First-principles data

We ran r²SCAN+rVV10 on antipolar orthorhombic (Pbca) HfO2 with S on 6.25% of the anion sites (fully relaxed Hf₃₂O₆₀S₄ supercell) (remark: not checked against measurements) and found that its shortest edge of the pseudocubic cell is 5.040 Å, its middle edge of the pseudocubic cell is 5.101 Å and its longest edge of the pseudocubic cell is 5.299 Å.
When polar orthorhombic (Pca21) ZrO2 with N on 3.12% of the anion sites and compensating vacancies on 1.56% of the O sites (clamped to the polar phase's (111) plane at +2% biaxial strain, in its own lowest orientation, Zr32O61N2 cell) is calculated with DFT-LDA (remark: not checked against measurements), the shortest edge of the pseudocubic cell is 5.065 Å, the middle edge of the pseudocubic cell is 5.073 Å and the longest edge of the pseudocubic cell is 5.249 Å.
We ran r²SCAN+rVV10 on tetragonal (P42/nmc) ZrO₂ co-doped with 6.25 at.% Sc and 3.12 at.% W (cation basis) (stress-free, Zr₂₉Sc₂WO₆₄ SQS supercell, one configuration) (remark: not checked against measurements) and found that its shortest edge of the pseudocubic cell is 5.079 Å, its middle edge of the pseudocubic cell is 5.079 Å and its longest edge of the pseudocubic cell is 5.193 Å.
We ran DFT (PBEsol) on the polar Pca2₁ phase of HfO₂ with 6.25 cat.% Al and 6.25 cat.% Ta (epitaxial constraint: polar phase (001), biaxial strain +2%, orientation of lowest energy for this phase, 1 SQS, Hf₂₈Al₂Ta₂O₆₄) (remark: not checked against measurements) and found that its shortest edge of the pseudocubic cell is 4.932 Å, its middle edge of the pseudocubic cell is 5.080 Å and its longest edge of the pseudocubic cell is 5.334 Å.
When polar orthorhombic Hf₀.₅Zr₀.₅O₂ (space group 29) with cation-site Sr at 3.12% and compensating O vacancies on 1.56% of the O sublattice (epitaxial constraint: polar phase (111), biaxial strain -1%, orientation of lowest energy for this phase, 1 SQS, Zr₁₆Hf₁₅SrO₆₃) is calculated with r²SCAN+rVV10 (remark: not checked against measurements), the shortest edge of the pseudocubic cell is 5.030 Å, the middle edge of the pseudocubic cell is 5.069 Å and the longest edge of the pseudocubic cell is 5.238 Å.
When antipolar orthorhombic (Pbca) HfO2 with N on 3.12% of the anion sites and compensating vacancies on 1.56% of the O sites (clamped to the polar phase's (001) plane at -2% biaxial strain, in its own lowest orientation, Hf32O61N2 cell) is calculated with r2SCAN meta-GGA (remark: not checked against measurements), the shortest edge of the pseudocubic cell is 4.931 Å, the middle edge of the pseudocubic cell is 5.138 Å and the longest edge of the pseudocubic cell is 5.242 Å.
We ran r2SCAN meta-GGA on (La, W) co-doped monoclinic Hf₀.₅Zr₀.₅O₂ (P21/c) with 6.25% La and 3.12% W on the cation sites (stress-free, Zr₁₅Hf₁₄La₂WO₆₄ SQS supercell, one configuration) (remark: not checked against measurements) and found that its shortest edge of the pseudocubic cell is 5.177 Å, its middle edge of the pseudocubic cell is 5.223 Å and its longest edge of the pseudocubic cell is 5.365 Å.
When antipolar orthorhombic Pbca HfO₂ with a gadolinium cation fraction of 12.5% and a compensating oxygen-vacancy concentration of 3.12% of O sites (epitaxial constraint: polar phase (111), biaxial strain +2%, orientation of lowest energy for this phase, 1 SQS, Hf₂₈Gd₄O₆₂) is calculated with r²SCAN+rVV10 (remark: not checked against measurements), the shortest edge of the pseudocubic cell is 5.100 Å, the middle edge of the pseudocubic cell is 5.158 Å and the longest edge of the pseudocubic cell is 5.269 Å.
We ran r²SCAN+rVV10 on non-polar orthorhombic Hf₀.₅Zr₀.₅O₂ (space group Pbcn) co-doped with 3.12 cat.% Ge and 3.12 cat.% Ti (stress-free, Hf₁₅Zr₁₅GeTiO₆₄ SQS supercell, one configuration) (remark: not checked against measurements) and found that its shortest edge of the pseudocubic cell is 4.939 Å, its middle edge of the pseudocubic cell is 5.164 Å and its longest edge of the pseudocubic cell is 5.631 Å.
We ran r2SCAN meta-GGA on antipolar orthorhombic Pbca ZrO₂ with a beryllium cation fraction of 3.12% and a compensating oxygen-vacancy concentration of 1.56% of O sites (epitaxial constraint: polar phase (111), biaxial strain -2%, orientation of lowest energy for this phase, 1 SQS, Zr₃₁BeO₆₃) (remark: not checked against measurements) and found that its shortest edge of the pseudocubic cell is 5.024 Å, its middle edge of the pseudocubic cell is 5.075 Å and its longest edge of the pseudocubic cell is 5.237 Å.
We ran DFT (PBEsol) on Ho-doped monoclinic ZrO₂ (P21/c) with Ho on 18.8% of cation sites and charge-compensating vacancies on 4.69% of O sites (stress-free, Zr₂₆Ho₆O₆₁ SQS supercell, one configuration) (remark: not checked against measurements) and found that its shortest edge of the pseudocubic cell is 5.197 Å, its middle edge of the pseudocubic cell is 5.226 Å and its longest edge of the pseudocubic cell is 5.334 Å.
When tetragonal (P42/nmc) HfO2 with Sr on 6.25% of the cation sites and Nb on 12.5% of the cation sites (stress-free, one quasi-random Hf26Nb4Sr2O64 cell) is calculated with DFT (PBEsol) (remark: not checked against measurements; the tetragonal cell is distorted, and is tetragonal only on average), the shortest edge of the pseudocubic cell is 5.067 Å, the middle edge of the pseudocubic cell is 5.092 Å and the longest edge of the pseudocubic cell is 5.282 Å.
When the P21/c monoclinic phase of Hf₀.₅Zr₀.₅O₂ with Ti dopants occupying 12.5% of cation sites (epitaxial constraint: polar phase (111), biaxial strain -2%, orientation of lowest energy for this phase, 1 SQS, Hf₁₄Zr₁₄Ti₄O₆₄) is calculated with r2SCAN meta-GGA (remark: not checked against measurements; the monoclinic phase is strongly distorted), the shortest edge of the pseudocubic cell is 5.030 Å, the middle edge of the pseudocubic cell is 5.133 Å and the longest edge of the pseudocubic cell is 5.352 Å.
When antipolar orthorhombic (Pbca) HfO2 with Y on 6.25% of the cation sites and compensating vacancies on 1.56% of the O sites (clamped to the polar phase's (001) plane at -3% biaxial strain, in its own lowest orientation, one quasi-random Hf30Y2O63 cell) is calculated with r²SCAN+rVV10 (remark: not checked against measurements), the shortest edge of the pseudocubic cell is 4.883 Å, the middle edge of the pseudocubic cell is 5.087 Å and the longest edge of the pseudocubic cell is 5.287 Å.
When non-polar orthorhombic HfO₂ (space group Pbcn) co-doped with 6.25 cat.% Mg and 12.5 cat.% Nb (stress-free, Hf₂₆Nb₄Mg₂O₆₄ SQS supercell, one configuration) is calculated with r²SCAN+rVV10 (remark: not checked against measurements), the shortest edge of the pseudocubic cell is 4.890 Å, the middle edge of the pseudocubic cell is 5.165 Å and the longest edge of the pseudocubic cell is 5.664 Å.
We ran r²SCAN+rVV10 on antipolar orthorhombic Pbca HfO₂ with a scandium cation fraction of 6.25% and a compensating oxygen-vacancy concentration of 1.56% of O sites (epitaxial constraint: polar phase (001), biaxial strain +1%, orientation of lowest energy for this phase, 1 SQS, Hf₃₀Sc₂O₆₃) (remark: not checked against measurements) and found that its shortest edge of the pseudocubic cell is 4.963 Å, its middle edge of the pseudocubic cell is 5.069 Å and its longest edge of the pseudocubic cell is 5.276 Å.
We ran HSE06 hybrid DFT on tetragonal (P42/nmc) HfO2 with Y on 12.5% of the cation sites and compensating vacancies on 3.12% of the O sites, with the dopants filling adjacent cation planes in turn, normal to the polar phase's b axis (stress-free, Hf28Y4O62 cell) (remark: not checked against measurements; the tetragonal cell is distorted, and is tetragonal only on average) and found that its shortest edge of the pseudocubic cell is 5.116 Å, its middle edge of the pseudocubic cell is 5.121 Å and its longest edge of the pseudocubic cell is 5.149 Å.
We ran r²SCAN+rVV10 on antipolar orthorhombic (Pbca) HfO2 with Nd on 6.25% of the cation sites and compensating vacancies on 1.56% of the O sites (clamped to the polar phase's (001) plane at -2% biaxial strain, in its own lowest orientation, one quasi-random Hf30Nd2O63 cell) (remark: not checked against measurements) and found that its shortest edge of the pseudocubic cell is 4.940 Å, its middle edge of the pseudocubic cell is 5.153 Å and its longest edge of the pseudocubic cell is 5.255 Å.
We ran DFT-LDA on antipolar orthorhombic (Pbca) HfO₂ co-doped with 12.5 cat.% Sc and 6.25 cat.% Mo (stress-free, Hf₂₆Sc₄Mo₂O₆₄ SQS supercell, one configuration) (remark: not checked against measurements) and found that its shortest edge of the pseudocubic cell is 4.933 Å, its middle edge of the pseudocubic cell is 4.988 Å and its longest edge of the pseudocubic cell is 5.162 Å.
When polar orthorhombic HfO₂ (space group 29) with cation-site Sr at 6.25% and compensating O vacancies on 3.12% of the O sublattice (epitaxial constraint: polar phase (111), biaxial strain 0%, orientation of lowest energy for this phase, 1 SQS, Hf₃₀Sr₂O₆₂) is calculated with DFT-LDA (remark: not checked against measurements), the shortest edge of the pseudocubic cell is 4.981 Å, the middle edge of the pseudocubic cell is 5.048 Å and the longest edge of the pseudocubic cell is 5.204 Å.
When monoclinic (P21/c) HfO₂ with Al on 3.12% and Y on 3.12% of cation sites and compensating vacancies on 1.56% of O sites (stress-free, Hf₃₀AlYO₆₃ SQS supercell, one configuration) is calculated with r²SCAN+rVV10 (remark: not checked against measurements), the shortest edge of the pseudocubic cell is 5.103 Å, the middle edge of the pseudocubic cell is 5.176 Å and the longest edge of the pseudocubic cell is 5.252 Å.
When non-polar orthorhombic HfO₂ (space group Pbcn) co-doped with 9.38 cat.% Al and 9.38 cat.% P (stress-free, Hf₂₆Al₃P₃O₆₄ SQS supercell, one configuration) is calculated with DFT (PBEsol) (remark: not checked against measurements), the shortest edge of the pseudocubic cell is 4.874 Å, the middle edge of the pseudocubic cell is 5.044 Å and the longest edge of the pseudocubic cell is 5.398 Å.
When (Si, Ti) co-doped monoclinic HfO₂ (P21/c) with 6.25% Si and 6.25% Ti on the cation sites (stress-free, Hf₂₈Si₂Ti₂O₆₄ SQS supercell, one configuration) is calculated with DFT (PBEsol) (remark: not checked against measurements; a more distorted form of the stress-free monoclinic phase is lower), the shortest edge of the pseudocubic cell is 5.051 Å, the middle edge of the pseudocubic cell is 5.102 Å and the longest edge of the pseudocubic cell is 5.285 Å.
When polar orthorhombic (Pca21) ZrO2 with Ga on 6.25% of the cation sites and compensating vacancies on 1.56% of the O sites (clamped to the polar phase's (111) plane at +2% biaxial strain, in its own lowest orientation, one quasi-random Zr30Ga2O63 cell) is calculated with DFT-LDA (remark: not checked against measurements), the shortest edge of the pseudocubic cell is 5.038 Å, the middle edge of the pseudocubic cell is 5.049 Å and the longest edge of the pseudocubic cell is 5.243 Å.